Simulation summary

DFT-r2SCAN predicts that Hf2Sc3Sb3 in Cmcm has an E_form of -0.85 eV atom⁻¹. r2SCAN+rVV10 gives InSb3Te6 in R-3m an E_form of -0.20 eV atom⁻¹. r2SCAN+rVV10 gives MgHfO3 in R-3 an E_form of -3.46 eV atom⁻¹. DFT-HSE06 gives Y3InN2 in P63/mmc an E_form of -1.37 eV atom⁻¹. DFT-r2SCAN predicts that ScBiTe3 in R3m has an E_form of -0.83 eV atom⁻¹. r2SCAN0 predicts that Mg8Sc15SbO32 in R-3m has an E_form of -3.48 eV atom⁻¹. DFT-r2SCAN gives Ta16GaSc15O64 in C2 an E_form of -3.43 eV atom⁻¹. r2SCAN+rVV10 predicts that Zr3La2O9 in C2/m has an E_form of -3.73 eV atom⁻¹. DFT-r2SCAN predicts that In5Cu2Zr4 in P2/m has an E_form of -0.34 eV atom⁻¹. r2SCAN+rVV10 gives InSbSe in C2/m an E_form of -0.35 eV atom⁻¹. rev-vdW-DF2 gives PbSi23Se48 in C2 an E_form of -0.35 eV atom⁻¹. r2SCAN+rVV10 gives PtSr2Ge in Cmcm an E_form of -0.77 eV atom⁻¹. DFT-HSE06 gives pseudowollastonite-type SrGeO3 in C2/c an E_form of -2.39 eV atom⁻¹. r2SCAN+rVV10 predicts that ordered Bi2Se1.5S1.5 in Pmc21 has an E_form of -0.43 eV atom⁻¹. DFT-r2SCAN gives barium azide in P21/m an E_form of -0.23 eV atom⁻¹. Experiment gives it a formation enthalpy of -22.3 kJ/mol (monoclinic, 298 K). DFT-r2SCAN predicts that Ga4Au4Sr3 in Immm has an E_form of -0.68 eV atom⁻¹.